When Bi5SbTe6 (P3m1) (-1.5% biaxial strain in the (0001) plane) is calculated with PBEsol+D3(BJ) (remark: doubtful: the gap is so narrow that the bands may be crossed or inverted), the calculated lowest direct band-gap energy E_dir is 0.107 eV. When GeZn3O4 (P3m1) is calculated with AM05 (remark: doubtful: it includes the strain energy of another functional's geometry), the heat of formation is -1.2 eV atom⁻¹. We ran MACE-MPA-0 (machine-learned potential) on ordered CuGa0.5Al0.5O2 (P-3m1) (+3% biaxial strain in (0001), no Poisson relaxation) and found that its lowest zone-centre optic mode frequency (negative when imaginary) is 57.86 cm-1. When Sn3S2Se4 (C2/m) is calculated with PBE+D3(BJ) (remark: doubtful), the effective mass of electrons is 0.32 m_0. We ran PBEsol on HfVTi2O8 (Cmm2) (+0.5% biaxial strain in the (100) plane) and found that its distance from hafnium to the furthest atom in its first coordination sphere is 2.083 angstrom and its perpendicular strain ε_⊥ along the (100) normal is -0.223 %. When TiSi2C2Sn (P3m1) (at p = 8 GPa) is calculated with rSCAN, the calculated band gap is 0.0 eV. When Li2SbBiO6 (R3) is calculated with mBJ, the effective mass of electrons is 0.72 m_0. When ordered Mg0.4Zn0.6O (I-4m2) (+1.5% axial strain in the [001] direction) is calculated with rigid-ion Morse (force field), the strain-induced change in total energy is 0.348 meV/atom and the uniaxial stress σ (positive in tension) is 0.659 GPa. We ran r2SCAN+D3(BJ)-ATM on PtZrS4 (P2/m) (+1.6% biaxial strain in (100), no Poisson relaxation) and found that its strain-induced change in total energy is 5.177 meV/atom and its mean biaxial stress (tension positive) is 2.407 GPa. When BeSO4 (I-4) is calculated with LAK (remark: doubtful), the directionally averaged hole effective mass (harmonic mean) is 4.177 m_0. We ran vdW-DF-C09 on CaCdZnS3 (P3m1) (-2% biaxial strain in the (0001) plane) and found that its calculated lowest direct band-gap energy E_dir is 1.638 eV. When VCoHfSi2 (I-4m2) is calculated with TPSS, the DOS(E_F) is 0.564 states/eV per atom, the spin polarization P close to the Fermi level is -13.24 % and the maximum local spin moment is 0.866 μB.